Calculated properties

* gas-phase reaction AlH3(OMe2) → AlH3 + Me2O: PBE0-D3(BJ) (remark: this method missed its lab check) enthalpy of bond dissociation at 298 K 95.5 kJ/mol, reaction entropy change at 298 K, 1 bar 132 J/(mol K)
* Si3Ge (P-4m2) with P on 3.12% of the Ge sites (3.8×10²⁰ cm⁻³), ordered alloy, periodic array of neutral dopants, at the undoped r2SCAN lattice, no spin-orbit coupling: LAK on r2SCAN geometries (remark: the same calculation in HSE06 missed its lab check) theoretical E_g(doped) − E_g(undoped), taken between host-like band edges -0.042 eV
* gaseous i-C3F7CN, name: heptafluoroisobutyronitrile: ωB97M-V//ωB97X-D3(BJ) (remark: DFT may falsely share the charge between the ion's pieces) change in the cation's energy on relaxing from the neutral's geometry (the cation is much stretched) -0.87 eV
* sapphire (alumina), Cd at the Al position, in its lowest form at each charge: r²SCAN (remark: the supercell may bias an open shell's anisotropy; not checked against measurements) algebraically smallest eigenvalue of P_ij, the elastic dipole tensor, in the +1 charge state with E_F at the valence-band edge (positive if the crystal expands) 15.2 eV, middle of the three eigenvalues of the elastic dipole P, charge state q = +1, Fermi level pinned at the VBM, P > 0 for expansion 15.2 eV, highest elastic dipole principal value for the defect with charge +1, Fermi level at the top of the valence band (expansion positive) 21.1 eV